Calculated properties

## non-polar orthorhombic (Pbcn) HfO2 with uncompensated vacancies on 1.56% of the O sites, Hf32O63 supercell, zero stress
r2SCAN+rVV10 results
remark: not checked against measurements
energy relative to the polar Pca21 phase: 83.2 meV per formula unit

## N-substituted m-phase HfO2 (P21/c) with an anion-site N fraction of 9.38% and a compensating O-vacancy fraction of 4.69%, Hf32O55N6 supercell, zero stress
r2SCAN+rVV10 results
remark: not checked against measurements
energy relative to the polar Pca21 phase: -40.6 meV per formula unit

## monoclinic (P21/c) ZrO2 with La on 12.5% of the cation sites, Ge on 6.25% of the cation sites and compensating vacancies on 3.12% of the O sites, stress-free, one quasi-random Zr26La4Ge2O62 cell
HSE06 on r2SCAN+rVV10 geometries results
remark: not checked against measurements; the polar phase is strongly distorted; a more distorted form of the stress-free polar phase is lower
energy relative to the polar Pca21 phase: -8.3 meV per formula unit

## monoclinic (P21/c) ZrO2 with Ta on 12.5% of the cation sites and N on 6.25% of the anion sites, stress-free, one quasi-random Zr28Ta4O60N4 cell
HSE06 on r2SCAN+rVV10 geometries results
remark: not checked against measurements
energy relative to the polar Pca21 phase: -76.0 meV per formula unit

## tetragonal (P42/nmc) HfO2 with Be on 6.25% of the cation sites and compensating vacancies on 3.12% of the O sites, stress-free, one quasi-random Hf30Be2O62 cell
r²SCAN results
remark: the same calculation in r2SCAN+rVV10 missed its lab check; the tetragonal cell is distorted, and is tetragonal only on average
energy relative to the polar Pca21 phase: -14.2 meV per formula unit

## non-polar orthorhombic (Pbcn) Hf0.5Zr0.5O2 with Ga on 12.5% of the cation sites and Nb on 12.5% of the cation sites, stress-free, one quasi-random Hf12Zr12Ga4Nb4O64 cell
r2SCAN+rVV10 results
remark: not checked against measurements
energy relative to the polar Pca21 phase: 22.6 meV per formula unit

## antipolar Pbca phase of Hf0.5Zr0.5O2 with 6.25% cation-site La and 3.12% anion-site F substitution, cell and ions relaxed to zero stress, single Hf15Zr15La2O62F2 SQS cell
GGA-PBEsol results
remark: not checked against measurements
energy relative to the polar Pca21 phase: -8.0 meV per formula unit

## non-polar orthorhombic (Pbcn) HfO2 with Pb on 3.12% of the cation sites and compensating vacancies on 1.56% of the O sites, stress-free, one quasi-random Hf31PbO63 cell
LDA results
remark: not checked against measurements
energy relative to the polar Pca21 phase: 125.1 meV per formula unit